Computed values

* H at an interstitial site of the Σ9(221)[1-10] STGB in RuAl with the CsCl structure, solute coverage 1.25 atoms/nm²: RPBE (remark: not checked against measurements) lowest segregation energy relative to the same kind of site in bulk RuAl (negative if bound) -0.39 eV